{"formula": "Ru-In compound RuIn₃", "sg": "No. 136", "xc": "r²SCAN", "bulk modulus [GPa]": 94}
{"formula": "Fe-Al compound Fe₆Al₅", "sg": "No. 12", "xc": "r²SCAN", "bulk modulus [GPa]": 138}
{"formula": "brannerite-type MgV₂O₆", "xc": "r²SCAN", "bulk modulus [GPa]": 59}
{"formula": "calcium molybdenum oxide Ca₂Mo₃O₈", "sg": "No. 2", "xc": "r2SCAN+U", "bulk modulus [GPa]": 125}
{"formula": "La2CrB10", "sg": "Pbam", "xc": "r²SCAN", "bulk modulus [GPa]": 176}
{"formula": "W-Ni-Pt compound WNiPt₃", "sg": "No. 15", "xc": "r²SCAN", "bulk modulus [GPa]": 284}
{"formula": "zirconium tin oxide Zr₅Sn₃O", "sg": "No. 193", "xc": "r²SCAN", "bulk modulus [GPa]": 130}
{"formula": "Ag-Zn compound Ag₇Zn", "sg": "No. 225", "xc": "r²SCAN", "bulk modulus [GPa]": 104}